Simulation summary

r2SCAN gives cleavage along a (100) plane decorated with H interstitials in Mo in Im-3m (20.14 H atoms/nm² (2 per primitive in-plane cell), charge-neutral supercell, cleaved between atomic layers 1.58 Å apart) (remark: r2SCAN probably overstates the clean faces' magnetism) an unrelaxed W_sep at large separation of 4.032 J/m^2.

PBEsol + Landauer transport predicts that F in the Σ = 5 (210) symmetric tilt boundary of fcc Ir, tilt axis [001] (dopant on Ir site, 3.03 dopant atoms/nm²) (remark: the same calculation in r2SCAN missed its lab check on pure metals' clean boundaries; the solute changed the boundary's structure) has a solute-induced increase in specific grain boundary resistance of 0.307 fΩ m², an area-specific resistance of 0.757 fΩ m², a 1 − T̄ (T̄ = mean electron transmission probability) of 61.0 % and a Landauer–Büttiker conductance per unit area of 0.8048 ×10¹⁵ S/m².

rev-vdW-DF2 predicts that CCHC(C)CHO adsorbed on the Ru(10-11) surface (remark: this method missed its lab check) has a formation energy E_f with respect to gaseous CH4, H2O and H2 of 4.58 eV.

r2SCAN + T-matrix and Boltzmann transport gives an iron atom occupying an indium lattice site in zinc-blende InP in F-43m (defect conc. 1E20/cm³, zero charge, 5 unpaired e⁻) (remark: this method missed its lab check; leaves out scattering by the defect's spin or reorientation) a mean defect-induced phonon scattering rate at 0.5 THz of 0.025 ns⁻¹, a mean defect-induced phonon scattering rate at 1 THz of 0.59 ns⁻¹, a mean defect-induced phonon scattering rate at 1.5 THz of 4.8 ns⁻¹, a mean defect-induced phonon scattering rate at 2 THz of 25 ns⁻¹ and a mean defect-induced phonon scattering rate at 3 THz of 82 ns⁻¹.